Cd2Zn5S7 [No. 160], nitrogen-for-sulfur substitution (site 5 of 7), 1 in 21 | GGA-PBEsol | energy of substitution: 3.37 eV
Ti4AuZnC2 [P-6m2], N substituting for C, 1 in 8 | r2SCAN+SOC (remark: doubtful: it includes the strain energy of another functional's geometry) | energy of substitution: -2.06 eV
SrO2 [No. 63], lanthanum-for-strontium substitution, 1 in 12 | GGA-PBEsol | energy of substitution: -1.64 eV
CaAsSe3 [No. 1], carbon-for-arsenic substitution (site 1 of 2), 1 in 6 | PET-OMat-S (machine-learned potential) | energy of substitution: 2.82 eV
TlSe-type InGaTe2 [No. 140], copper-for-gallium substitution, 1 in 8 | PET-OMat-S (machine-learned potential) | energy of substitution: 1.32 eV
TiPdNi4 [No. 216], indium-for-palladium substitution, 1 in 4 | HSE | energy of substitution: -0.48 eV
Sr2Ir4InGe3 [C222], Cu substituting for Ge (4-fold site), 1 in 9 | PET-OMAD-S (machine-learned potential) | energy of substitution: 0.99 eV
Y2Pt5Si2 [No. 123], calcium-for-yttrium substitution (12-fold site), 1 in 8 | r²SCAN | energy of substitution: 1.19 eV
Pt2AuZn7 [No. 156], aluminum-for-platinum substitution (8-fold site), 1 in 6 | HSE | energy of substitution: 1.74 eV
CsCl-type IrAl, tungsten-for-iridium substitution, 1 in 16 | MS-B86bl (remark: doubtful: it includes the strain energy of another functional's geometry) | energy of substitution: 2.60 eV
BaYCuTe3 [Cmcm], Br substituting for Te (6-fold site), 1 in 18 | WC (remark: doubtful: it includes the strain energy of another functional's geometry) | energy of substitution: -0.41 eV
Zr5RuSb3 [No. 193], silicon-for-antimony substitution, 1 in 12 | BEEF-vdW (remark: doubtful: it includes the strain energy of another functional's geometry) | energy of substitution: -0.30 eV